Computed values

wurtzite gallium nitride, substitutional Al impurity at the Ga site next to interstitial N (Al$_{Ga}$–N$_{i}$), charge +2, spin 1/2, about C1 symmetry, nucleus: N with 1 N at 1.18 Å and 1 Al at 1.91 Å, part of the defect and with the most spin
functional: r²SCAN on HSE06 geometries
quadrupole coupling eQVzz/h of ¹⁴N: 5.06 MHz
net spin on the atom (in its Voronoi cell): 0.519 electrons

beta-silicon nitride, substitutional O impurity at the N site next to a N-site vacancy (O$_{N}$–V$_{N}$), charge +1, spin 1/2, on the N site with 3 Si at a mean 1.73 Å and the N site with 3 Si at a mean 1.74 Å, about Cs symmetry, nucleus: N with 3 Si at 1.71 to 1.73 Å, 2.79 Å from the atom with the most spin
functional: r²SCAN on HSE06 geometries
remark: this charge is never the stable one
quadrupole coupling eQVzz/h of ¹⁴N: -1.60 MHz
net spin on the atom (in its Voronoi cell): 0.129 electrons

sinoite (disilicon dinitride oxide), substitutional Al impurity at the Si site (Al$_{Si}$), charge 0, spin 1/2, about C1 symmetry, nucleus: N with 2 Si at 1.76 Å and 1 Al at 1.93 Å, with the most spin
functional: r²SCAN on HSE06 geometries
quadrupole coupling eQVzz/h of ¹⁴N: 3.73 MHz
net spin on the atom (in its Voronoi cell): 0.663 electrons

wurtzite AlN (space group P63mc), As on N's site, charge +3, spin 1/2, about C1 symmetry, nucleus: N with 4 Al at 1.83 to 1.92 Å, 3.19 Å from the atom with the most spin, mean of 2 alike
functional: r²SCAN on HSE06 geometries
quadrupole coupling eQVzz/h of ¹⁴N: 0.37 MHz
net spin on the atom (in its Voronoi cell): 0.083 electrons